DFT results

ScCo3B2 [P6/mmm] by GGA-PBEsol => density of states within about 0.4 eV of the Fermi level 0.614 states/eV per atom
Zn2Ga2Sn2Sb5As [C2] by GAM => density of states within about 0.4 eV of the Fermi level 0.174 states/eV per atom